DFT results

Formula & Space group & System & Theory & Result \\
\hline
ZnIr2Ge & #225 & - & r2SCAN & DOS within ~0.2 eV of E_F 0.382 states/eV per atom; Fermi velocity averaged over the Fermi surface 3.667 10⁵ m/s \\
PdCo3GeSi3 & R3 & at 5 GPa & MS-B86bl & DOS within ~0.2 eV of E_F 0.424 states/eV per atom \\